Compound & Symmetry & System & Theory & Remark & Result \\
\hline
zinc-blende GaAs & F-43m & Cu on Ga's site next to a vacancy of As, charge -1 & DFT (r2SCAN) & the vacancy's electrons may be shared out unevenly & Bader charge of one Ga atom 4.8 Å from the defect center 0.66 e; average partial charge from Bader analysis of 2 gallium atoms 4.9 Å away from the defect center 0.66 e; average partial charge from Bader analysis of 2 arsenic atoms 5.1 Å away from the defect center -0.67 e \\
β-gallium oxide & - & pair made of substitutional Li on the Ga site and substitutional Hf on the Ga site, Ga site (6 × O, 1.94–2.07 Å), q = -1 & DFT (r2SCAN) & - & Bader charge of one Ga atom 2.8 Å from the defect center 2.00 e; Bader charge of one O atom 3.3 Å from the defect center -1.31 e; average partial charge from Bader analysis of 2 oxygen atoms 3.4 Å away from the defect center -1.31 e; Bader charge of one O atom 3.5 Å from the defect center -1.34 e; Bader charge of one Ga atom 4.0 Å from the defect center 2.00 e; Bader charge of one Ga atom 4.1 Å from the defect center 1.89 e \\